Computed values

Fe(NH3)2C2O4 [C2/c] / r2SCAN+U+rVV10 / electrons per atom (filled shells, N 2p): 4.4 / band centre from the valence band top (filled shells, N 2p): -6.29 eV / electrons per atom (filled shells, H 1s): 0.4 / band centre from the valence band top (filled shells, H 1s): -7.68 eV
TiNbMoIr [F-43m] / r2SCAN meta-GGA / electrons per atom (filled shells, Ti 3d): 2.8 / band centre from the Fermi level (filled shells, Ti 3d): -2.49 eV / electrons per atom (filled shells, Nb 4d): 4.1 / band centre from the Fermi level (filled shells, Nb 4d): -3.18 eV / electrons per atom (filled shells, Mo 4d): 5.5 / band centre from the Fermi level (filled shells, Mo 4d): -2.28 eV
LaPd9In2 [P4/mmm] / r2SCAN meta-GGA / electrons per atom (filled shells, In 5s): 1.2 / band centre from the Fermi level (filled shells, In 5s): -5.69 eV / electrons per atom (filled shells, In 5p): 1.8 / band centre from the Fermi level (filled shells, In 5p): -3.62 eV
SrNiRhP<sub>2</sub> [I-4m2] / r2SCAN meta-GGA / electrons per atom (filled shells, Ni 3d): 8.9 / band centre from the Fermi level (filled shells, Ni 3d): -2.44 eV / electrons per atom (filled shells, Rh 4d): 8.4 / band centre from the Fermi level (filled shells, Rh 4d): -3.77 eV / electrons per atom (filled shells, P 3p): 3.9 / band centre from the Fermi level (filled shells, P 3p): -4.32 eV